Calculated properties

EAM (force field) gives NiWTi2 (P4/mmm, tetragonal) a bulk modulus B of 163 GPa. DFT (PBEsol) predicts that Sr2PdGa10 (I4/mmm) (remark: doubtful) has a density of electronic states g(E) within roughly 0.4 eV on either side of the Fermi level of 0.269 states/eV per atom. DFT (PBEsol) gives sodium replacing zirconium (Na_Zr) in Fe3VZr2 (R-3m, rhombohedral) (1 out of 8) (remark: doubtful) a density of electronic states g(E) within roughly 0.4 eV on either side of the Fermi level of 0.961 states/eV per atom, a spin polarisation in the vicinity of the Fermi level of -20.25 %, a M_tot per cell of 8.983 μ_B and a maximum spin magnetic moment on a single atom of 1.252 μ_B. r²SCAN+D4 gives Ga4ZnMgO8 (C2/m, monoclinic) a theoretical largest Eg near the Fermi energy of 2.431 eV and a theoretical HOMO-LUMO gap of 2.431 eV. When Zn0.5Mg0.5Ga2O4 (alloy, spinel, Fd-3m) is measured, the optical gap is 4.75 eV (single crystal, pseudo-direct, optical absorption). MACE-MPA-0 (machine-learned potential) gives a neutral tungsten self-interstitial (W_i) in Mo3WS2Te6 (Imm2, orthorhombic) (24-atom supercell, elemental reference states) (remark: doubtful: it includes the strain energy of another functional's geometry) a ΔEf of 3.02 eV. PET-OMat-S (machine-learned potential) predicts that a (010) slab of Ru6TiSi5 (Cmmm, orthorhombic) (6.2 Å thick film) has a γ_surf of 1.69 J/m². DFT (PBEsol) predicts that a (100) slab of Ti2CoS4 (C2/m, monoclinic) (16.4 Å thick film) has a magnetic moment of 0.07 μB/atom. HSE06 hybrid DFT gives a (100) slab of OsK2RbO4 (I-4m2, tetragonal) (12.7 Å thick film) a magnetic moment of 0.12 μB/atom. r²SCAN+D3(BJ)-ATM predicts that a neutral copper antisite on the selenium site (Cu_Se) (next to 2 Cu and 2 Pd) in Cu2PdSe4 (Imma, orthorhombic) (28-atom supercell, elemental reference states) has a ΔEf of 1.66 eV. DFT (PBEsol) gives bismuth replacing tin (Bi_Sn) in Sn2Rb2O3 (R-3m, rhombohedral) (12.5% Bi substitution) a theoretical largest Eg near the Fermi energy of 0.653 eV and a theoretical HOMO-LUMO gap of 0.000 eV. r2SCAN meta-GGA gives MoRe2Ti5 (Pmm2, orthorhombic) a ΔHf of -0.21 eV per atom. r2SCAN meta-GGA gives a neutral gold antisite on the silicon site (Au_Si) in Au2NpSi2 (I4/mmm, tetragonal) (25-atom supercell, elemental reference states) (remark: doubtful: it includes the strain energy of another functional's geometry) a ΔEf of 0.21 eV.